Calculated properties

Formula; Space group; Functional; Result
Sc6Ni5Cu; Cmmm; r2SCAN meta-GGA; "unscreened plasma energy of free electrons 5.75 eV; least unscreened plasma energy over polarisations 5.60 eV; lowest plasmon 13.33 eV; plasmonic quality −ε1/ε2 at 633 nm 0.11; sunlight absorbed by an opaque piece 40 %; daylight through a 10 nm film 49 %"
hillite Ca2Zn(PO4)2·2H2O; -; r²SCAN shifted to the HSE06 gap; "onset of direct absorption at 1 per μm 7.77 eV; calculated onset above band gap 0.92 eV; onset of direct absorption at 10 per μm 8.59 eV; direct absorption at 589 nm 0.00 per μm; efficiency of an ideal solar cell 0.5 μm thick by direct absorption 0.0 %"
cesium thallium uranium telluride CsTl3U2Te6; C2/m; r²SCAN+rVV10; energy of formation -0.78 eV/atom
lithium silver copper bromide Li2AgCuBr4; Pmn21; r²SCAN+rVV10; "field gradient Vzz (Li) -0.012 ×10²¹ V/m²; field gradient's asymmetry (Li) 0.69; quadrupole coupling size (Li) 0.012 MHz; highest NQR line (Li) 0.006 MHz; field gradient Vzz (Ag) 0.79 ×10²¹ V/m²; field gradient's asymmetry (Ag) 0.13"
barium lanthanum niobium oxide Ba2LaNbO6; Pn-3; r2SCAN meta-GGA; energy of formation -3.28 eV/atom
intermetallic LaIr3Ga2; P6/mmm; r2SCAN meta-GGA; energy of formation -0.75 eV/atom
CoLaSeO6; P312; r²SCAN+SOC; "valence spin splitting 56 meV; conduction spin splitting 25 meV"
intermetallic Co2Ga3; P-3m1; r2SCAN meta-GGA; "elastic constant (C11) 238 GPa; elastic constant (C12) 99.1 GPa; elastic constant (C13) 69.6 GPa; elastic constant (C33) 322 GPa; elastic constant (C44) 68.1 GPa; elastic constant (C14) -12.4 GPa"
barium zinc chromium fluoride BaZnCrF7; P21/c; r²SCAN+U; "bulk over shear modulus 2.18; longitudinal sound speed 4.66 km/s; transverse sound speed 2.49 km/s; mean sound speed 2.78 km/s; Debye temperature 351 K; minimum lattice thermal conductivity 0.97 W/(m K)"
Ba2PtIn; Cm; r²SCAN+rVV10; "width of hyperbolic range 0.00 eV; mean interband ε2 from 800 to 2500 nm 28"
scandium zirconium antimonide ScZr2Sb2; P4/mbm; r2SCAN meta-GGA; "shear modulus 60.3 GPa; Young's modulus 151 GPa; Poisson ratio 0.25; density 6.80 g/cm³; hydrostatic bulk modulus 100 GPa; universal anisotropy index 0.31"
La2SbTe; P4/mmm; r²SCAN+rVV10; "interband ε2 (3 eV) 7.5; interband ε2 (5 eV) 9.0"
LaFeRuP2; I-4m2; r2SCAN meta-GGA; "mean Bader charge (La) 1.56 e; mean Bader charge (Fe) 0.27 e; mean Bader charge (Ru) -0.26 e; mean Bader charge (P) -0.78 e"
Nb4AlTe4Se4; F-43m; r²SCAN+rVV10; "energy above hull 0.0 meV/atom; cohesive energy 4.79 eV/atom; density 6.15 g/cm³; formation energy with spin-orbit coupling -0.807 eV/atom"
intermetallic ZrNb2Ir; F-43m; r2SCAN meta-GGA; "mean Bader basin volume (Zr) 13.3 Å³; mean Bader basin volume (Nb) 16.3 Å³; mean Bader basin volume (Ir) 24.1 Å³"
intermetallic CaPdPtAl2; P4/nmm; r2SCAN meta-GGA; "width of hyperbolic range 0.00 eV; mean interband ε2 from 800 to 2500 nm 48"
Y2MgCu2; Immm; r2SCAN meta-GGA; "electrons per atom (filled shells, Y 4d) 2.3; band centre from the Fermi level (filled shells, Y 4d) -1.78 eV; electrons per atom (filled shells, Cu 3d) 9.7; band centre from the Fermi level (filled shells, Cu 3d) -3.28 eV"
cesium rubidium plutonium fluoride CsRb2PuF6; P21/c; r²SCAN+U; site moments (Pu) 4.37 μB
manganese chromium oxide Mn3CrO6; P1; r²SCAN+U; energy of formation -2.06 eV/atom
BaFeTeO6; P312; HSE06 hybrid DFT; "calculated least direct gap 1.60 eV; calculated band gap with spin-orbit coupling 1.51 eV"
C10H8Br4N2Pt; Pc; r²SCAN+rVV10; "energy above hull 223 meV/atom; cohesive energy 4.81 eV/atom; density 3.25 g/cm³; formation energy with spin-orbit coupling -0.109 eV/atom"
potassium mercury plutonium sulfide KHgPuS3; Cmcm; r²SCAN+rVV10 shifted to the HSE06 gap; "calculated onset above band gap 0.15 eV; onset of direct absorption at 10 per μm 2.46 eV; direct absorption at 589 nm 1.5 per μm; efficiency of an ideal solar cell 0.5 μm thick by direct absorption 20.6 %"
intermetallic SrPt; Pnma; r2SCAN meta-GGA; volume 26.4 Å³/atom
GeO2; C2/c; r2SCAN meta-GGA; "electrons per atom (filled shells, Ge 4s) 0.5; band centre from the valence band top (filled shells, Ge 4s) -7.40 eV; electrons per atom (filled shells, Ge 4p) 1.0; band centre from the valence band top (filled shells, Ge 4p) -3.90 eV; electrons per atom (filled shells, O 2p) 5.0; band centre from the valence band top (filled shells, O 2p) -1.96 eV"